First-principles data

When As_O in ordered Hf0.5Zr0.5O2 [P-1, #2] (chemically ordered alloy, 2i lattice site, neighbour shell of 1 Hf, 2 Zr and 1 O with mean radius 2.20 Å) is calculated with r²SCAN, the minimum As–O interatomic distance in charge state +7 is 1.77 Å, the off-center displacement of As (charge state +7) is 2.57 Å and the off-center displacement of As (charge state +3) is 1.87 Å.